First-principles data

According to r2SCAN+U, Ca3ErTi4O12 (calcium erbium titanium oxide) [Pm, No. 6] has a formation energy of -3.50 eV per atom. At the r2SCAN+rVV10 level, C6H8MnO4 [C2/c, No. 15] shows a formation energy of -0.65 eV per atom.